{"compound": "Ge2SSeTe2", "space_group": "P3m1", "method": "rVV10", "remark": "without LO-TO splitting", "highest-frequency Γ mode without LO–TO splitting [1/cm]": 313}
{"compound": "ordered Zr0.5Ti0.5Te2", "space_group": "C2/m", "system": "+1.2% uniaxial strain along [100]", "method": "r²SCAN+D3(BJ)", "remark": "without LO-TO splitting", "highest-frequency Γ mode without LO–TO splitting [1/cm]": 245}
{"compound": "Ba2La4S5O3", "space_group": "Cm", "method": "DFT-r2SCAN", "me* [m_e]": 0.65}
{"compound": "ScNbS4", "space_group": "C2/m", "method": "MACE-MPA-0 (machine-learned potential)", "E_form [eV per atom]": -1.13}
{"compound": "Au4Ag", "space_group": "I4/mmm", "method": "WC", "mean density of states in a window of roughly ±0.2 eV centred on EF [states/eV per atom]": 0.311}
{"compound": "NaGeCl3", "space_group": "R3c", "system": "+0.75% biaxial strain in the (0001) plane", "method": "GAM", "remark": "without LO-TO splitting", "highest-frequency Γ mode without LO–TO splitting [1/cm]": 280}
{"compound": "Sc3NbN4", "space_group": "Cmmm", "method": "r²SCAN+SOC", "remark": "doubtful: it includes the strain energy of another functional's geometry", "E_form [eV per atom]": -1.99}
{"compound": "CeNI", "space_group": "P4/nmm", "method": "r²SCAN+rVV10", "E_form [eV per atom]": -1.93}
{"compound": "Be4IrTl", "space_group": "F-43m", "method": "MS2", "mean density of states in a window of roughly ±0.2 eV centred on EF [states/eV per atom]": 0.186}
{"compound": "CaGeTe2", "space_group": "C2/m", "method": "WC", "cell volume per atom [Å³ per atom]": 28.7}
{"compound": "ScRu2P2", "space_group": "I4/mmm", "method": "r²SCAN+rVV10", "remark": "doubtful: it includes the strain energy of another functional's geometry", "E_form [eV per atom]": -1.04}
{"compound": "PbSnS2", "space_group": "R-3m", "system": "+1.5% biaxial strain in the (0001) plane", "method": "MS1", "energy relative to the unstrained structure [meV atom⁻¹]": 2.778, "mean in-plane normal stress in the tension-positive convention [GPa]": 1.220}
{"compound": "PbSi3O8", "space_group": "P2/m", "method": "AM05", "theoretical smallest direct gap [eV]": 1.097}
{"compound": "BaIn2Ga2", "space_group": "I4/mmm", "system": "at 4 GPa", "method": "DFT-PBEsol", "softest optical mode frequency at q = 0 (negative if unstable) [1/cm]": 50.86}
{"compound": "CuNbAl2", "space_group": "P4/mmm", "method": "MS1", "mean density of states in a window of roughly ±0.2 eV centred on EF [states/eV per atom]": 0.273, "average Fermi velocity [10⁵ m/s]": 5.934}
{"compound": "In2Ga2PAs3", "space_group": "R3m", "system": "at 1 GPa", "method": "DFT-r2SCAN", "relative volume variation [%]": -1.470}
{"compound": "AsSeCl", "space_group": "P3m1", "method": "HSE06+D3", "cell volume per atom [Å³ per atom]": 24.3}
{"compound": "Cd3SSe2", "space_group": "P3m1", "method": "DFT-PBEsol", "cell volume per atom [Å³ per atom]": 27.1}
{"compound": "Cu6MgAl", "space_group": "P-6m2", "method": "DFT-PBEsol", "cell volume per atom [Å³ per atom]": 12.3}
{"compound": "Sr2AuP", "space_group": "Fm-3m", "method": "PBEsol+D3", "softest optical mode frequency at q = 0 (negative if unstable) [1/cm]": 78.30}
{"compound": "TiPdZnIn", "space_group": "F-43m", "method": "DFT-PBEsol", "compression modulus [GPa]": 134}
{"compound": "CsRbHfCl4Br2", "space_group": "I-4m2", "method": "DFT-r2SCAN", "remark": "doubtful", "me* [m_e]": 1.79}
{"compound": "La4Ag3Zn", "space_group": "P4/mmm", "method": "PET-OMAD-S (machine-learned potential)", "E_form [eV per atom]": -0.35}
{"compound": "TiIr", "space_group": "Pnma", "method": "DFT-r2SCAN", "electrical resistivity at 300 K [uOhm cm]": 52.7}